{"formula": "fluorinated β-Ga2O3(010) with 11.6 F/nm²", "case": "ligand transfer F* + CCl4 → Cl* + CFCl3, which hands Cl to a top Ga atom (originally bonded to 3 F and 2 O), 1.37 nm² slab cell", "xc": "rev-vdW-DF2//r²SCAN+rVV10", "remark": "not checked against measurements; the ligand ends on another atom; the surface is metastable, as it has a lower form", "reaction energy (from the most strongly bound state found to the separated products) [eV]": 0.45}
{"formula": "pristine W(110) surface", "case": "reaction NMe2* → MeN=CH2* + H* (ligand's decomposition on a metal; following HNMe2 → NMe2* + H), in-plane supercell area 1.13 nm²", "xc": "r²SCAN+rVV10", "remark": "not checked against measurements", "reaction energy [eV]": -0.99, "reaction energy (to the product, at the best site found) [eV]": -1.12}
{"formula": "the reaction SiHF3* → SiHF2* + F* on Si-terminated HfSi(210) (axes b < c < a)", "xc": "optB88-vdW//rev-vdW-DF2", "remark": "not checked against measurements", "reaction energy (each species adsorbed separately) [eV]": -0.22}
{"formula": "the reaction Al(C2H5)(Cp)* → Al(C2H5)* + (Cp)* on Al-terminated Ni2Al3(10-11)", "xc": "optB88-vdW//rev-vdW-DF2", "remark": "this method puts whole depositions too far uphill; an adsorbate's ring lies on the surface, and has nearly left its metal", "reaction energy (each species adsorbed separately) [eV]": -0.63}
{"formula": "reaction ZrCp2Cl2* + Al(C2H5)3* → Al(C2H5)3Cl* + ZrCp2Cl* on Al-terminated D023-ZrAl3(110)", "xc": "RPBE//rev-vdW-DF2", "remark": "this method puts whole depositions too far uphill", "reaction energy (each species adsorbed separately) [eV]": -0.22}
{"formula": "the reaction HCHO* → CH2* + O* on Ru(0001) precovered with 11.8 F per nm²", "case": "1.02 nm² cell", "xc": "RPBE//rev-vdW-DF2", "remark": "not checked against measurements", "reaction energy (each species adsorbed separately) [eV]": 1.13}
{"formula": "Ge-terminated Si(001)-2×1, otherwise clean", "case": "reaction SbH* → Sb* + H* (decomposition of an adsorbed fragment; the group's H moves to a surface Ge atom that is two bonds from its site) bridging the two atoms of one dimer (Ge and Ge), A_cell = 2.36 nm²", "xc": "rev-vdW-DF2//r²SCAN+rVV10", "remark": "not checked against measurements; the path was followed in a higher electronic state", "reaction energy [eV]": 0.22}
{"formula": "step SiF* + H* → HF* + Si* on the (100) facet of Rh", "xc": "RPBE//rev-vdW-DF2", "remark": "not checked against measurements", "reaction energy (each species adsorbed separately) [eV]": 1.78}
{"formula": "α-quartz SiO2(0001) slab terminated with 9.7 fluorine atoms per nm²", "case": "etch step (*O)SiF3 + *Si-F → *O-*Si + SiF4(g) (SiF4 leaving, with a neighbour's F; once the site has reacted with 1 HF), A_cell = 1.44 nm²", "xc": "rev-vdW-DF2//r²SCAN+rVV10", "remark": "not checked against measurements", "reaction energy (to the adsorbed products, before desorption) [eV]": 2.11}
{"formula": "clean Si(001)-(2×1) surface", "case": "reaction Si3H8(g) → SiH(SiH3)2* + H* (dissociative adsorption) at facing atoms of two dimer rows (bare Si and bare Si), A_cell = 2.36 nm²", "xc": "r²SCAN+rVV10", "remark": "not checked against measurements; a state with two lone dangling bonds may have a lower, spin-polarized form", "reaction energy (from the separated reactants to the product) [eV]": -2.48}
{"formula": "reaction CHC* → CH* + C* on Al/Cu-terminated η2-CuAl(001) (axes b < c < a)", "xc": "RPBE//rev-vdW-DF2", "remark": "not checked against measurements", "reaction energy (each species adsorbed separately) [eV]": 0.30}
{"formula": "pristine Cu(111) surface", "case": "reaction SiH2* → SiH* + H* (further dissociation; following SiH4 → SiH3* + H* and then SiH3* → SiH2* + H*; the grafted Si is bonded to three Cu of the surface), in-plane supercell area 0.88 nm²", "xc": "RPBE//r²SCAN+rVV10", "remark": "not checked against measurements", "reaction energy [eV]": 0.01, "reaction energy (to the product, at the best site found) [eV]": -0.04}
{"formula": "Ge(100)-(2×1), with one H on each dimer atom", "case": "etch step (*Ge)2(*GeH)GeH + H(g) → (*Ge)(*GeH)GeH2 + *Ge• (H• breaking the Ge-Ge back bond), 1.28 nm² cell", "xc": "HSE06-D3(BJ)//r²SCAN+rVV10 with a ωB97M-V cluster correction", "remark": "not checked against measurements", "reaction energy (from the separated reactants to the product) [eV]": -1.03}
{"formula": "decomposition of chemisorbed or physisorbed CH3 to surface-bound CH2 and H on Si/Ti-terminated Ti5Si3(0001)", "xc": "RPBE//rev-vdW-DF2", "remark": "not checked against measurements; the program warned about an electronic state", "reaction energy (each species adsorbed separately) [eV]": -0.45}
{"formula": "reaction SiH4* → SiH3* + H* on Si-terminated IrSi(011) (axes b < a < c) precovered with 8.9 Cl per nm²", "case": "slab cell with a surface area of 1.57 nm²", "xc": "optB88-vdW//rev-vdW-DF2", "remark": "not checked against measurements", "reaction energy (each species adsorbed separately) [eV]": -1.12}
{"formula": "elementary step HCHO* + * → HCO* + H* on Ir(100)", "xc": "rev-vdW-DF2", "remark": "not checked against measurements", "reaction energy (each species adsorbed separately) [eV]": -0.76}